Formula & Space group & Case & Functional & Remark & Result \\
\hline
Co₂GeLa & No. 166 & - & LDA & doubtful & density of states within about 0.2 eV of the Fermi level 0.743 states/eV per atom \\
Cr₂GeSiTe₆ & No. 146 & - & r2SCAN+rVV10 & - & net magnetic moment 0.6 μB per atom \\
YPtGa3 & I-4m2 & neutral Ga vacancy (4-fold site), 25-atom cell & LDA & - & density of states within about 0.4 eV of the Fermi level 0.470 states/eV per atom \\
SrAgNiAs2 & I-4m2 & under +2% of biaxial strain in the (001) plane & r²SCAN & - & density of states within about 0.4 eV of the Fermi level 0.392 states/eV per atom \\